DFT results

formula & space group & case & functional & remark & result \\
\hline
interstitial F in non-crystalline In-Zn oxide of metal ratio In:Zn = 1:1 & - & charge state -1, fluoride ion, bond lengths F–Zn 2.06 Å and F–In 2.12 Å & r²SCAN & a learned potential made the glass & highest harmonic wavenumber of the defect with the host atoms frozen 398 1/cm; net charge on that F (Bader partitioning) -0.80 e \\
amorphous In-Ga-Zn oxide (In:Ga:Zn = 1:3:2) & - & O atom (of a hydroxyl; neighbours Ga at 1.95 Å (which has 5 O), Ga at 1.99 Å (5 O); H at 0.974 Å; 0.97 Å from the defect) at interstitial H (charge +1; as a hydroxyl; nearest metals Ga at 2.5 Å, Ga at 2.5 Å, Ga at 3.3 Å, Zn at 3.4 Å and Ga at 3.5 Å) & r2SCAN with half a core hole & such values missed their lab check; a learned potential made the glass & defect-induced shift of the same atom's O K-edge onset 2.03 eV; O K-edge absorption centroid shift relative to the same atom without the defect 0.76 eV \\
bixbyite In$_2$O$_3$ & Ia-3, cubic & H interstitial paired with a substitutional N impurity at the O site, total magnetization (μB): 1 for q = +1, 0 for q = 0, metastable minimum for q = 0 & DD-r2SCAN & one charge is never the lowest (negative U); the host also self-traps holes; such values missed their lab check & PL band width W(0 K) for hole capture by the 0 state 0.45 eV \\
a Si dangling bond (backed by two C and one N) with Al in place of the Si near the interface of nitrided SiO2 on 4H-SiC(11-20) & - & 0.7 Å into the 4H-SiC from interface 2 & HISS & one site in one model; one charge is only metastable; the same calculation in HSE06 missed its lab check & (+1/0) charge transition level above the VBM of 4H-SiC -1.32 eV \\
reaction step from Al(CH$_3$)$_3$* and PtF$_6$* to Al(CH$_3$)$_3$F* and PtF$_5$* on the Pt(111) facet & - & - & rev-vdW-DF2 & this method puts whole depositions too far uphill; a bond is so stretched that an adsorbate may be little more than its pieces & surface reaction energy ΔE, each adsorbate in its own cell -1.95 eV \\
gas-phase dissociative electron attachment e⁻ + Fe(CO)4(NCMe) → Fe(CO)3(NCMe)⁻ (rearranged) + CO & - & NCMe: acetonitrile & ωB97M-V//ωB97X-D3(BJ) & not checked against measurements; the double hybrid and the other functionals disagree & E$_{th}$ (thermochemical, 0 K) -0.49 eV \\
bilayer of MoSSe (S-Mo-Se from the bottom) on MoSSe (Se-Mo-S from the bottom) sliding from AbA BcB to AbA CaC stacking & - & at 4 GPa vertical pressure, sites listed from the bottom up, capitals for anions & rev-vdW-DF2 & the same calculation in r2SCAN+rVV10 missed its lab check; sensitive to the choice of valence shells & Frenkel–Kontorova width of a shear-type domain wall 2.40 nm \\
MoSi$_2$ & I4/mmm, tetragonal & O interstitial migration, fastest direction, in the (001) plane, at 1 bar O$_2$, assuming a dilute solution and no compound formation & PBEsol + harmonic transition-state theory on rescaled r2SCAN geometries and vibrations & not checked against measurements & log10 P (permeability in atoms/m/s, T = 100 °C) -7.1; log10 P (permeability in atoms/m/s, T = 400 °C) 4.2; log10 P (permeability in atoms/m/s, T = 800 °C) 9.5 \\
amorphous In-Ga-Zn-O (In:Ga:Zn = 2:1:2) & - & O atom (of a hydroxyl; neighbours Zn at 2.07 Å (which has 4 O), In at 2.13 Å (6 O), In at 2.19 Å (5 O); H at 0.998 Å; 1.0 Å from the defect) at interstitial H (charge +1; as a hydroxyl; nearest metals Zn at 2.4 Å, Zn at 2.4 Å, In at 2.5 Å, In at 2.6 Å and Ga at 2.7 Å), broadening = 1 eV, energy calibrated to expt. ZnO peak & LAK with a full core hole on r2SCAN geometries & not checked against measurements; a learned potential made the glass & O K-edge σ$_{abs}$ at peak 1 of 2 0.89 Mb; O K-edge XAS peak cross-section (peak 2 of 2) 1.62 Mb \\
step HCOOH* + Cl* → HCOO* + HCl* on Ir(111) with a preadsorbed Cl coverage of 7.8 nm⁻² & - & lateral cell area: 1.03 nm² & r2SCAN+rVV10//rev-vdW-DF2 & the same calculation in rev-vdW-DF2 missed its lab check on clean surfaces' barriers; the search may have missed a lower arrangement of the layer & energy barrier measured from the isolated adsorbed reactants 0.52 eV; E$_{TS}$ − E(separately adsorbed products) 0.47 eV \\
Hf & P63/mmc & interstitial F, under 1 bar each of HF and H2, if no compound forms & PBEsol on rescaled r2SCAN geometries & not checked against measurements; beyond the dilute limit, so only a formal value & log10 of the fluorine solubility (atoms per host atom) at 100 °C 5.3; log10 of the fluorine solubility (atoms per host atom) at 400 °C 1.0; log10 of the fluorine solubility (atoms per host atom) at 800 °C -0.9 \\
GaN & - & substitutional P impurity at the N site paired with a substitutional Ca impurity at the Ga site, charge 0, spin 1/2, about C3v symmetry, nucleus: Ga with 4 N at 1.91 to 2.01 Å, 5.11 Å from the atom with the most spin, mean of 3 alike & DD-PBE0 on HSE06 geometries & the isotropic part lacks core polarization & ⁶⁹Ga isotropic hyperfine coupling -4.60 MHz; ⁶⁹Ga anisotropic hyperfine parameter b (A∥ = a + 2b) 0.85 MHz \\